Computed values

We ran TASK on r2SCAN+rVV10 geometries on HfS2, P-3m1 phase, with 4.17% of Hf replaced by Ta (6.2 × 10^20 cm^-3) (layered bulk, q = 0 dopants in a periodic supercell, cell fixed at the host r2SCAN+rVV10 lattice, dopant site -3m, spin-orbit coupling not included) (remark: not checked against measurements; another form is close in energy, and other methods may prefer it) and found that its percentage contribution of tantalum to the conduction band minimum (CBM) is 14 % and its conduction-band-edge spin splitting ΔEc (minority − majority) is 0.063 eV.